Computed values

HISS predicts that Heusler NbRu2Ga has a lowest optical phonon at the zone centre (negative if imaginary) of 209.3 cm⁻¹.
r2SCAN predicts that MnBeZn2O4 [I-42m] (-1.6% uniaxial strain along [110]) has a lowest optical phonon at the zone centre (negative if imaginary) of 141.0 cm⁻¹.
PBEsol gives Cs2RbRhF6 [R-3] a lowest optical phonon at the zone centre (negative if imaginary) of 22.36 cm⁻¹, a mean electronic relative permittivity of 2.559, a long-wavelength refractive index (mean over directions) of 1.600 and a birefringence (extraordinary less ordinary index) of 0.001.
PET-OMat-S (machine-learned potential) gives YAu2Si2 [I4/mmm] (in the unit cell of YCu2Si2) a lowest optical phonon at the zone centre (negative if imaginary) of 77.74 cm⁻¹.
PBEsol gives LiNbO3-type ZnTiO3 [R3c] (-3% uniaxial strain along [0001]) a lowest optical phonon at the zone centre (negative if imaginary) of 122.4 cm⁻¹, a mean electronic relative permittivity of 6.293, a long-wavelength refractive index (mean over directions) of 2.509 and a birefringence (extraordinary less ordinary index) of -0.173.
r2SCAN predicts that CsK2Tl2H5 [C2/m] has a lowest optical phonon at the zone centre (negative if imaginary) of -253.2 cm⁻¹.
PET-OMAD-S (machine-learned potential) predicts that Mo2Ge [P-31m] has a lowest optical phonon at the zone centre (negative if imaginary) of 25.68 cm⁻¹.
r2SCAN predicts that Ca2Cd2AsS2Cl [Imm2] has a lowest optical phonon at the zone centre (negative if imaginary) of -33.36 cm⁻¹.
r2SCAN+D3(BJ) predicts that BeAg2TiO4 [I-42m] has a lowest optical phonon at the zone centre (negative if imaginary) of 21.77 cm⁻¹, a mean electronic relative permittivity of 4.877 and a long-wavelength refractive index (mean over directions) of 2.208.
PBEsol predicts that Mg3Ga3Si2TaO14 [P321] has a lowest optical phonon at the zone centre (negative if imaginary) of -147.5 cm⁻¹, a mean electronic relative permittivity of 3.604, a long-wavelength refractive index (mean over directions) of 1.898 and a birefringence (extraordinary less ordinary index) of 0.095.
PET-OMat-S (machine-learned potential) gives CdSiBi2 [I-42d] (-2% uniaxial strain along [100]) a lowest optical phonon at the zone centre (negative if imaginary) of 10.69 cm⁻¹.
PET-OMat-S (machine-learned potential) predicts that Pd4Ag3 [I4/mmm] has a lowest optical phonon at the zone centre (negative if imaginary) of 50.04 cm⁻¹.
MACE-MPA-0 (machine-learned potential) gives Ca3SeTe2 [P-3m1] a lowest optical phonon at the zone centre (negative if imaginary) of 67.29 cm⁻¹.
PET-OMat-S (machine-learned potential) gives Mg2AgInSe4 [I-42m] (-1.5% biaxial strain in the (100) plane) a lowest optical phonon at the zone centre (negative if imaginary) of 43.66 cm⁻¹.
HSE06 gives InSnAs [F-43m] a lowest optical phonon at the zone centre (negative if imaginary) of 31.84 cm⁻¹.
HSE06 gives BaMoBiO6 [P312] a lowest optical phonon at the zone centre (negative if imaginary) of 44.60 cm⁻¹.